According to DFT-PBEsol, Na$_2$MoOCl$_5$ (space group I4mm) (remark: doubtful) has an electron effective mass m* of 1.53 m0.

According to DFT (LDA), HfTa (space group Pm-3m) has a N(E) within ~0.2 eV of E$_F$ of 1.740 states/eV per atom and an avg. Fermi velocity v$_F$ of 4.606 10⁵ m/s.

At the DFT-r2SCAN level, Ti2Ru2Co2ZnAl (space group P-4m2) shows a calculated band gap E$_g$ of 0.00 eV.

According to AM05, VRuCrPt (space group Pmmm) (remark: doubtful: it includes the strain energy of another functional's geometry) has a formation enthalpy of -0.23 eV/atom.

According to DFT-PBEsol, Sr$_2$MgSe$_3$ (space group Immm) has a volume of 26.6 Å³/atom.

According to HISS, DyNi2Pb (space group Fm-3m) has a total magnetic moment per atom of 1.41 Bohr magnetons per atom.

According to DFT-PBEsol, PdGe4 (space group Ccce) has a volume of 17.5 Å³/atom.

According to DFT-r2SCAN, TaMnRh$_2$ (space group P4/mmm) has a formation enthalpy of -0.45 eV/atom.

At the DFT-PBEsol level, Eu2AgAuAs2 (space group P-6m2) (+3% uniaxial strain along [1-100]) shows a unit cell dimension a of 4.531 Å, a cell parameter along the c axis of 7.761 Å, a crystallographic density D$_x$ of 9.315 g/cc, an average nearest-neighbor distance of 2.787 Å, a minimum distance from Eu to its nearest neighbors of 3.200 Å and a maximum first-shell bond length around europium of 3.311 Å.

According to DFT-r2SCAN, CoNb6 (space group I4/mmm) (+1.5% uniaxial strain along [001]) has a calculated band gap E$_g$ of 0.00 eV.

At the optPBE-vdW level, CsCdInCl6 (space group P312) shows a volume of 34.0 Å³/atom.

At the LDA+SOC level, Fe2Pd2Ni3 (space group C2/m) shows a N(E) within ~0.2 eV of E$_F$ of 1.014 states/eV per atom, a largest single-site spin moment (m$_{max}$) of 2.697 μB and a largest absolute orbital contribution to an atom's magnetic moment of 0.056 μB.

According to MACE-MPA-0 (machine-learned potential), NaBi$_2$TaO$_6$ (space group R3) (R3 chemical order, 29% hetero-pairs) has a volume of 15.1 Å³/atom.

Measurements on FeSi (phase not stated) find a band gap of 0.05 eV (100 to 170 K, transport gap from intrinsic conductivity, intrinsic conductivity Arrhenius fit). At the PBEsol+DMFT level, FeSi (iron monosilicide) (space group P2$_1$/c) shows a calculated band gap E$_g$ of 0.00 eV.

At the SG4 level, Be$_2$ZnHg$_5$S$_8$ (space group C2) shows a formation enthalpy of -0.40 eV/atom.

According to Stillinger-Weber (force field), Cd$_2$Hg$_2$Se$_3$Te (space group P3m1) (remark: without LO-TO splitting) has a highest-frequency Γ mode without LO–TO splitting of 246 1/cm.